Computed values

YSc₄N₅ in C2/m was studied in DFT-PBEsol, where its average volume per atom equals 11.8 Å³ per atom.
Within PET-OMat-S (machine-learned potential), Ba₄Zn₂AsPBi₂ in Cm is found to have an average volume per atom of 34.7 Å³ per atom.
Within DFT (LDA), B2 MgSc in Pm3̄m is found to have an average volume per atom of 22.1 Å³ per atom.
Within PET-MAD-S 1.6 (machine-learned potential), Ti₄Ru₂C₃N₃ in Pm is found to have an average volume per atom of 10.0 Å³ per atom.
Al₃InSb₃N in R3m was studied in rev-vdW-DF2, where its average volume per atom equals 25.3 Å³ per atom.
IrNi₂CuPtAl₅ in Cm was studied in DFT-PBE, where its average volume per atom equals 14.5 Å³ per atom.
AlInGa₂Sb₂As₂ in Pm was studied in DFT-r2SCAN, where its average volume per atom equals 27.2 Å³ per atom.
Within PET-MAD-S 1.6 (machine-learned potential), NaGaTe2 in I4/mcm is found to have an average volume per atom of 29.0 Å³ per atom.